Simulation summary

thortveitite-type In2Ge2O7 [C2/m] by HSE06 (remark: or more) → minimum vertical separation between the two lowest conduction bands near the CBM (HSE06) 3 eV
In2Se2S [I41md] by r²SCAN → modulus of elasticity in shear 9 GPa, E 24 GPa
trigonal Ce2 S3 Th1 [P-3m1, no. 164] by r²SCAN → ρ_calc 7.02 g/cc, energy relative to competing phases 7 meV per atom, energy of cohesion 6.03 eV atom⁻¹, density of states at the Fermi level 0.69 per eV per atom
tetragonal Ag1 In1 S4 Zn2 [I-4, no. 82] by r²SCAN → bulk modulus B_0 70 GPa
LaOSe [Cmce] by r²SCAN+rVV10 → max. AOFM for longitudinal acoustic waves 19.74 10⁻¹⁵ s³/kg, Brillouin figure (n⁷p²/ρv)_max 711.2 10⁻⁹ m² s/kg, pressure dependence of the mean index of refraction d⟨n⟩/dP 7.82 10⁻³ per GPa, max. stress optical coefficient (SOC) 10.5 per TPa
MgNi4O8 [R-3m] by Boltzmann equation in r²SCAN+U → wave-like tunneling fraction of the lattice thermal conductivity at room temperature from the Boltzmann transport equation with r2SCAN+U 1.08 %, mean relative phonon linewidth at room temperature (r2SCAN+U) 0.6 %
orthorhombic Ga1 P1 S2 Se2 [P222, no. 16] by r²SCAN → magnetization M 0.0 μB per atom
tetragonal ordered Ba0.8Sr0.2O [I4/m, no. 87] by r²SCAN+rVV10 → magnetization M 0.0 μB per atom
C40 HfSn2 by r²SCAN → volume per atom 22 Å3/atom
monoclinic Au2 La5 [C2/c, no. 15], (0 0 1) face by r²SCAN → electron work function 3.0 eV
InAlN2 [Pna21], (010) surface by r²SCAN → surface energy γ 1.9 J m-2
rhombohedral As1 Cu1 Ge1 Te1 [R3m, no. 160], temperature: 300 by Boltzmann equation in the hybrid HSE06 → HSE06-BTE average phonon linewidth normalized by frequency at room temperature 0.92 %, off-diagonal share of the lattice thermal conductivity at room temperature in an HSE06 BTE calculation 0.41 %